First-principles data

crystal; space group; system; expt.; functional; remark; result
AlCu5NiRu; Pmm2, #25; -; -; SevenNet-l3i5 (machine-learned potential); without LO-TO splitting; highest zone-center phonon frequency 320 cm-1
ZnCoSe2; P-4m2; -; -; r2SCAN+rVV10; not the ground state; "density of states within about 0.2 eV of the Fermi level 0.072 states/eV per atom; spin polarisation near the Fermi level -0.77 %; shear modulus (Hill average) 16.44 GPa; Young's modulus (Hill average) 40.74 GPa; elastic constant C11 80.04 GPa; elastic constant C12 11.95 GPa"
stishovite (silica); P4_2/mnm, #136; -; refractive index 1.81 (stishovite, at 589 nm, mean index); G0W0+BSE; -; refractive index at 589 nm with excitons 1.771
Zr4FeCu3; P4/mmm; -; -; DFT (LDA); -; "density of states within about 0.2 eV of the Fermi level 1.192 states/eV per atom; spin polarisation near the Fermi level 7.09 %; largest spin moment on one atom 0.738 μB"
Ni2UB2C; I4/mmm, #139; [110] axis strained uniaxially by +1.5%; -; PBEsol+SOC; -; net magnetic moment 0.00 μB/atom
Pt3Pd3Ru2; C222, #21; -; -; PBEsol+SOC; -; density of states within about 0.2 eV of the Fermi level 1.322 states/eV per atom
Ni3Pt4Pd; I4/mmm, #139; ε_biax = +0.5% in the (110) plane; -; DFT-PBEsol; -; "density of states within about 0.2 eV of the Fermi level 1.527 states/eV per atom; spin polarisation near the Fermi level -33.48 %; largest spin moment on one atom 0.741 μB; energy relative to the unstrained cell 0.786 meV/atom; mean in-plane stress, positive in tension 1.929 GPa"
Cu2HgSnS2Se2; Ama2; -; -; optPBE-vdW; doubtful: it includes the strain energy of another functional's geometry; formation energy -0.28 eV/atom